Formula & Space group & Functional & ΔH$_{f}$ [eV/atom] \\
\hline
TlBiO$_{2}$ & #26 & r²SCAN+rVV10 & -1.0 \\